compound & space group & functional & result \\
\hline
SrMg5P4 & P-3m1 & r²SCAN & formation energy -1.0 eV/atom \\
arsenopyrite-type FeAsSe & - & r2SCAN+rVV10 & incompressibility 137 GPa \\